First-principles data

RPBE against the same mixture relaxed again gives BaZnOTe (space group P6_3mc) (compare: mixture) a RPBE formation energy with respect to the mixture of competing phases of -31 meV/atom.
RPBE against the same mixture relaxed again gives Sc2O (space group I4_1/amd) (compare: mixture) a RPBE formation energy with respect to the mixture of competing phases of 33 meV/atom.